{"formula": "PdAu₂Cu₃Sn₂", "sg": "Pm", "xc": "PBE", "energy of formation [eV per atom]": -0.1}
{"formula": "RbMg₄ScAs₄", "sg": "P2/m", "xc": "MACE-MPA-0 (machine-learned potential)", "energy of formation [eV per atom]": -0.7}